Formula, System, Theory, Remark, "log10(equilibrium coverage) of the molecularly adsorbed species at 250 °C, as a fraction of sites and with reactions neglected"
non-crystalline SiO2 with 4.1 surface OH groups per square nanometer, "NH3 adsorbed on a full inhibitor layer of (dimethylamino)trimethylsilane (bound by SiMe3(NMe2) + H* → SiC3H9* + C2H7N; 2.8 per nm²), 1.45 nm² surface unit cell, gas-phase pressure of 10 Pa", transition-state theory on rev-vdW-DF2//r2SCAN+rVV10, r2SCAN+rVV10 missed its lab check on layers' densities and losses; one patch of a glass that a learned potential made; the slab has a lower form, -8.5